DFT results

Task: estimate the r²SCAN result for an O atom (bonded to 4 In; to 3 In without the defect; 2.91 Å from the defect) at interstitial H (charge -1; as H on metal; nearest metals In at 1.8 Å, Zn at 2.6 Å, In at 3.1 Å, Zn at 3.1 Å and Zn at 3.1 Å) in a-In-Zn-O (cation ratio In:Zn = 1:1) (remark: not checked against measurements; a learned potential made the glass; usually not the lowest form at this charge; without the cell's charged background, about 0.2 eV higher per unit of positive charge; with the core hole its sign may differ).
Answer: initial-state chemical shift of the O 1s binding energy from its mean in the defect-free film -0.03 eV and ΔE_B(O 1s, initial state) with respect to the same site in the defect-free cell -0.23 eV

Q: What does PBEsol give for Sb diffusion along the Σ11 (113)[1-10] symmetric tilt grain boundary in fcc Rh (remark: the same calculation in r2SCAN missed its lab check)?
A: The E_m(Sb_Rh–V_Rh) along [1-10] is 1.32 eV and the E_m(Sb_Rh–V_Rh) along [33-2] is 2.24 eV.

Q: What does B2GP-PLYP-D3(BJ)//ωB97X-D3(BJ) give for the gas-phase dissociative electron attachment e⁻ + Ir(iPr-amd)(C2H4) → Ir(C2H4) + iPr-amd⁻ (iPr-amd: N,N'-diisopropylacetamidinato) (remark: not checked against measurements)?
A: The thermodynamic threshold energy at 0 K is 1.99 eV.

Task: estimate the optB88-vdW//rev-vdW-DF2 result for the reaction Ru(acac)3* → Ru(CH3C(O)CC(CH3)O)(acac)2* + H* on Al-terminated RuAl(100) precovered with 11.2 H per nm² (1.61 nm² cell, acac: acetylacetonate) (remark: the same calculation in rev-vdW-DF2 missed its lab check on clean surfaces' barriers; the barrier may be far too high, as the path may not begin at the reactant's lowest pose).
Answer: intrinsic activation energy of the surface step, from the adsorbed reactant 2.56 eV

Q: What does RPBE//r2SCAN+rVV10 give for the reaction MgCl2(THF)* + THF(g) → MgCl2(THF)2* at a top Mg atom (originally bonded to 5 O) on (100)-oriented MgO with a clean surface (A = 1.41 nm² per surface cell) (remark: not checked against measurements; a state may be metastable)?
A: The ΔE of ligand uptake is 0.72 eV.

Q: What does HSE06 ΔSCF on HSE06+D3(BJ) geometries give for a Si atom (bonded to 4 O at 1.57 to 1.77 Å; 3.4 Å from the defect's centre; 4.5 Å into the amorphous SiO2 from the interface) at an O vacancy (charge +2; 2.7 Å into the amorphous SiO2 from the interface) in a stack of amorphous SiO2 on monolayer MoS2 (remark: atoms' shifts narrowly missed their lab check; one small model of the interface; atoms move off their sites; not converged with the cell's size; the frozen core made Si's shifts 12% too large in test molecules)?
A: The Si 2p binding energy shift with respect to the same atom without the defect is 1.73 eV.

Q: What does LAK on r2SCAN geometries give for an O atom (bonded to 3 In and 1 Ga; to 3 In without the defect; 3.83 Å from the defect) at interstitial H (charge -1; as a hydroxyl; nearest metals In at 2.5 Å, In at 2.7 Å, In at 2.8 Å, In at 3.2 Å and In at 3.3 Å) in amorphous multicomponent oxide with In, Ga and Zn cations in a mole ratio of 4:1:1 (remark: such values missed their lab check; a learned potential made the glass; metals trap two of the electrons, and in HSE06 such forms are almost never as stable as charge +1; includes a lasting rearrangement of the glass)?
A: The ¹⁷O quadrupole coupling constant (C_Q) is 2.54 MHz.

Task: estimate the LAK on r2SCAN geometries result for an O atom (bonded to 2 Ga and 1 Zn; 3.84 Å from the defect) at interstitial H (charge +1; as a hydroxyl; nearest metals Zn at 2.3 Å, Zn at 2.4 Å, Zn at 2.8 Å, Zn at 2.9 Å and In at 2.9 Å) in amorphous multicomponent oxide with In, Ga and Zn cations in a mole ratio of 1:3:6 (remark: such values missed their lab check; a learned potential made the glass).
Answer: ¹⁷O quadrupole coupling constant (C_Q) 4.81 MHz

Q: What does ωB97M-V//r2SCAN+rVV10 give for the reaction O-H* + O-Co(C5H5)* → (O)2Co* + CpH (later ligand exchange; following O-H* + CoCp2 → O-Co(C5H5)* + CpH; the grafted Co is bonded to one O and two OH of the surface) on hydroxylated α-Al2O3(0001), with 15.3 bridging OH per nm² (1.37 nm² cell) (remark: r2SCAN+rVV10 missed its lab check on barriers; a spin crossing wasn't calculated; the path ends above the lowest product, and the step's own rise may be far lower; the reference surface isn't in its lowest form; the surface rearranged as it relaxed)?
A: The effective energy barrier including the desorption step (largest climb from any state to any later state) is 2.66 eV.

Task: estimate the transition-state theory on PBEsol with r2SCAN+rVV10's prefactor result for a single Zn adatom on bare InP(110) (remark: the same calculation in r2SCAN+rVV10 missed its lab check on barriers; the adatom is metastable, as it's lower once it enters or rearranges the surface).
Answer: hopping rate per path in the easiest direction at 25 °C 60000 s⁻¹, hopping rate per path in the easiest direction at 100 °C 2.1e+06 s⁻¹, hopping rate per path in the easiest direction at 250 °C 1.2e+08 s⁻¹ and hopping rate per path in the easiest direction at 400 °C 1.2e+09 s⁻¹

Task: estimate the r2SCAN+rVV10 result for the reaction O(g) → O(surface) on diamond(111), with one H on each top C atom, after adsorbing 1.1 O per nm² (0.88 nm² cell) (remark: this method missed its lab check on metals).
Answer: coverage-averaged reaction energy, 0 → this coverage -4.49 eV

Q: What does PBE0-D3(BJ)//ωB97X-D3(BJ) give for the gas-phase reaction e + Mn(SiH3)(CO)4 → SiH3⁺ + Mn(CO)4 + 2e (remark: not checked against measurements; a ground state's spin is unsure)?
A: The thermodynamic threshold energy at 0 K is 10.63 eV.

Task: estimate the r²SCAN result for the 24 Zn atoms in non-crystalline InGaZnO4 formed by cooling at 3 kelvin per picosecond (undefected host, quenched structure no. 6) (remark: not checked against measurements; a learned potential made the glass).
Answer: initial-state contribution to the zinc 1s binding-energy shift, averaged over the 16 atoms bonded to 4 O and referenced to the average of all zinc atoms 0.00 eV and initial-state contribution to the zinc 1s binding-energy shift, averaged over the 7 atoms bonded to 5 O and referenced to the average of all zinc atoms -0.12 eV

Q: What does r2SCAN on HSE06 geometries give for Zn on Ga's site next to a vacancy of As in zinc-blende GaAs (F-43m) (charge +1, spin 1/2, about Cs symmetry, nucleus: Ga with 3 As at 2.45 to 2.46 Å, with the most spin) (remark: this charge is never the stable one)?
A: The Voronoi atomic spin population ρ is 0.388 electrons.

Task: estimate the HSE06 ΔSCF on r2SCAN+rVV10 geometries result for a C atom (bonded to 3 H and Si; C-Si 1.86 Å) of intact adsorbed SiMe3(NHSiMe3) on bare β-Si3N4(0001) (coverage 0.67 per nm²) (remark: its lab check passed, but had no case like this; the surface is metastable, as it has a lower form; at best metastable, as a reacted form is lower).
Answer: binding energy E_b of the carbon 1s level with respect to the vacuum level of the surface without adsorbates (calibrated to one measured line) 289.55 eV

Q: What does r2SCAN+rVV10 give for tungsten at the coincidence interface joining Mo(110) to a graphene bilayer (one solute atom per 1.12 nm², matched at 16:22 surface cells, rotated by 6.2°, graphene strained by -0.1% and -2.6%) (remark: the same calculation in r2SCAN missed its lab check; an idealized interface, with no sites tried inside the graphene)?
A: The Rice-Wang embrittlement energy per solute atom, signed negative for embrittlers and positive for cohesion enhancers, solute ending up on the Mo fracture surface is 0.01 eV and the segregation-induced change in ideal work of fracture per unit area, solute ending up on the Mo fracture surface is 0.00 J/m^2.

Q: What does PW6B95-D3(BJ)//ωB97X-D3(BJ) give for an intermediate of the gas-phase ligand exchange TaI5 + BCl3 → TaClI4 + BCl2I (singlet, with both the old and the new bonds) (remark: not checked against measurements)?
A: The relative enthalpy at 298 K (vs. separated reactants) is -1.2 kJ/mol.

Q: What does TASK give for a gallium vacancy near the interface of Al2SiO5 with the (0001) surface of GaN (depth 3.5 Å in the GaN, Ga-polar (0001) face against Al2SiO5, interface 1) (remark: one site in one model; a metastable level in HSE06; the defect moves or rebonds away from this site; includes a wider rearrangement of the stack; the same calculation in HSE06 missed its lab check)?
A: The E_t − E_v (+2/+1), GaN is 1.75 eV.

Q: What does ωB97M-V//r2SCAN+rVV10 give for CH4 on bare (11-20)-oriented 4H-SiC (not dissociated, surface concentration 0.93E14 cm-2) (remark: the same calculation in r2SCAN+rVV10 missed its lab check)?
A: The adsorption energy, negative when adsorption is favourable is -0.27 eV.

Task: estimate the HSE06 on r2SCAN geometries result for an O atom (bonded to 3 Ga; 3.07 Å from the defect) at an O vacancy holding one H (charge +1; as H on metal; the missing O was bonded to 3 Ga; nearest metals Ga at 1.9 Å, Ga at 1.9 Å, Ga at 2.2 Å, Ga at 3.2 Å and Ga at 3.4 Å) in Ga2O3 in the amorphous phase (remark: such values missed their lab check; a learned potential made the glass).
Answer: ¹⁷O quadrupole coupling constant (C_Q) 5.01 MHz

Task: estimate the HSE06 result for As on Si's site near the interface of Si4O5N2 on Si(001) (1.6 Å into the amorphous Si4O5N2 from interface 2, at a site bonded to 1 N + 3 O) (remark: one site in one model; includes a wider rearrangement of the stack; this method missed its lab check).
Answer: defect level (0/-1) above E_V of silicon 1.11 eV, E_c − E(0/-1), Si 0.02 eV, thermodynamic transition level ε(0/-1) relative to the valence band maximum of amorphous Si4O5N2 3.37 eV and (0/-1) charge transition level below the CBM of amorphous Si4O5N2 2.63 eV

Task: estimate the r2SCAN-D4/SMD//B3LYP-D4 result for the reaction in water in which H2O2, acting with the F⁻ anion, oxidizes the Ge–Si bond of GeH(SiH3)2-SiH3 (a molecular model of SiGe) (stepwise oxidation by 1 molar preassociated etchant with 3 added explicit waters) (remark: this method missed its lab check; ωB97M-V's barriers for Ge and SiGe are far above those from measured etch rates).
Answer: maximum Gibbs energy rise from the reactants or any minimum to a later transition state at 25 °C 61.6 kJ/mol and log10(k_Eyring/s⁻¹) per bond at 25 °C with 1 mol/L pre-associated etchant 2.0

Q: What does DD-RSH-CAM give for Pd at the B position (PdB) in c-BN (remark: less sure for a partly filled d or f shell)?
A: The E(+2/+1) - E_VBM is 0.65 eV, the E_CBM - E(+2/+1) is 5.89 eV, the E(+1/0) - E_VBM is 1.57 eV, the E_CBM - E(+1/0) is 4.98 eV, the E(0/−1) - E_VBM is 3.72 eV and the E_CBM - E(0/−1) is 2.82 eV.

Q: What does r2SCAN on HSE06 geometries give for Sc at the Sn position (ScSn) in rutile SnO2 (charge 0, spin 1/2, about Cs symmetry, nucleus: O with 2 Sn at 2.03 to 2.05 Å and 1 Sc at 2.09 Å, 2.95 Å from the atom with the most spin, mean of 2 alike) (remark: in a test radical the isotropic part was over 25% off the all-electron value)?
A: The ¹⁷O A_iso is -5.97 MHz and the anisotropic ¹⁷O hyperfine coupling constant b (A∥ = a + 2b) is -7.11 MHz.